Calculated properties

- ZrSiO4 (I41/amd), Pt dopant on a Si site: hybrid DFT (HSE06) distance from the Pt atom to its nearest neighbour, O (charge -4) 1.95 Å, displacement of the Pt atom from the lattice site (charge -4) 0.90 Å
- fluorite CeO2, Pt interstitial: DFT (r2SCAN) distance from the Pt atom to its nearest neighbour, O (charge +6) 2.11 Å, distance from the Pt atom to its nearest neighbour, O (charge +4) 2.06 Å, distance from the Pt atom to its nearest neighbour, O (charge +2) 2.05 Å
- tausonite (TiSrO3), Pt dopant on a Sr site: DD-RSH-CAM (remark: this charge state isn't settled) distance from the Pt atom to its nearest neighbour, O (charge +6) 1.95 Å, displacement of the Pt atom from the lattice site (charge +6) 0.90 Å, distance from the Pt atom to its nearest neighbour, O (charge +5) 1.92 Å, displacement of the Pt atom from the lattice site (charge +5) 0.98 Å, distance from the Pt atom to its nearest neighbour, O (charge +2) 1.87 Å, displacement of the Pt atom from the lattice site (charge +2) 1.06 Å
- ZnO, Pt interstitial: hybrid DFT (HSE06) distance from the Pt atom to its nearest neighbour, O (charge +1) 1.92 Å, distance from the Pt atom to its nearest neighbour, O (charge 0) 1.99 Å